DFT results

At the r2SCAN meta-GGA level, MgZrN2 (space group R-3m) shows a formation energy of -1.60 eV per atom. At the r²SCAN+U level, Sr4Fe3O10 (space group I4/mmm) shows a formation energy of -2.36 eV per atom. At the r2SCAN meta-GGA level, ZnSiN2 (space group I-42d) shows a formation energy of -0.96 eV per atom. According to r2SCAN meta-GGA, AlNiHo (space group P-62m) has a formation energy of -0.62 eV per atom. According to r2SCAN meta-GGA, LiSrCl3 (space group Pnma) has a formation energy of -2.54 eV per atom. At the r2SCAN meta-GGA level, Ca2Cs3I2Br5 (space group I4/mmm) shows a formation energy of -2.14 eV per atom. According to r²SCAN+rVV10, MgPt2Ge (space group P63/mmc) has a formation energy of -0.62 eV per atom. At the r²SCAN+rVV10 level, Ca2Ba2Sb2O (space group I4/mmm) shows a formation energy of -1.92 eV per atom. According to r²SCAN+rVV10, CuAl2AsSe2 (space group I-4m2) has a formation energy of -0.68 eV per atom. According to r2SCAN meta-GGA, GdMgPd (space group P-62m) has a formation energy of -0.65 eV per atom. At the r2SCAN meta-GGA level, Ca2Si2AsP3 (space group C2) shows a formation energy of -0.77 eV per atom. According to r2SCAN meta-GGA, Ti6SiC4 (space group P63/mmc) has a formation energy of -0.89 eV per atom. According to r²SCAN+U, Mo3K2O10 (space group C2/c) has a formation energy of -2.08 eV per atom. According to DFT (PBEsol), Sn7Ir3 (space group Im-3m) has a formation energy of -0.29 eV per atom. According to r²SCAN+rVV10, Föppl-structure Li2O2 has a formation energy of -1.57 eV per atom. As measured, Li2O2 (P63/mmc) has a formation enthalpy of -634.3 kJ/mol, or -1.644 eV/atom (298.15 K). At the r2SCAN meta-GGA level, MgSr3Ba4 (space group P4/mmm) shows a formation energy of -0.02 eV per atom. According to r2SCAN meta-GGA, GaMn6ZrGe5 (space group P-6m2) has a formation energy of -0.27 eV per atom. At the r2SCAN meta-GGA level, Na2Sb4O7 (space group C2/c) shows a formation energy of -1.57 eV per atom. At the r2SCAN meta-GGA level, Ta2HfB6 (space group P6/mmm) shows a formation energy of -0.81 eV per atom. At the r2SCAN meta-GGA level, Zr5Si3H (space group P63/mcm) shows a formation energy of -0.84 eV per atom. According to r²SCAN+rVV10, BiSb2Te4 (space group R-3m) has a formation energy of -0.10 eV per atom. At the revTPSS level, SrCo4As12 (space group Im-3) shows a formation energy of -0.40 eV per atom. At the r²SCAN+rVV10 level, Ge2Te3 (space group C2/m) shows a formation energy of 0.00 eV per atom. According to r2SCAN meta-GGA, CdMgTe2 (space group P-4m2) has a formation energy of -0.81 eV per atom. At the HSE06 hybrid DFT level, wurtz-stannite CdCu2SiSe4 shows a formation energy of -0.53 eV per atom. According to r2SCAN meta-GGA, Nd3Pt8Ga3 (space group C2/m) has a formation energy of -1.04 eV per atom. At the r²SCAN+rVV10 level, Sn2Mg2As3P (space group C2) shows a formation energy of -0.40 eV per atom. According to r²SCAN+rVV10, AlSe (space group R3m) has a formation energy of -0.82 eV per atom. At the r2SCAN meta-GGA level, NaAlPH (space group P63mc) shows a formation energy of -0.59 eV per atom. At the r2SCAN meta-GGA level, Ga2CeH2 (space group P-3m1) shows a formation energy of -0.54 eV per atom. At the r²SCAN+rVV10 level, In8SbAs7 (space group F-43m) shows a formation energy of -0.33 eV per atom. According to r²SCANh, KGe3As3 (space group Pnma) has a formation energy of -0.26 eV per atom.